Computed values

Formula  Symmetry  Functional  Result
B6 O12 Rb1 Sb1  R$\bar{3}$c  r2SCAN+rVV10  formation energy per atom -2.4 eV/atom
Ba2PbHfO6  R-3  HSE06  total magnetic moment per atom 0.0 μB per atom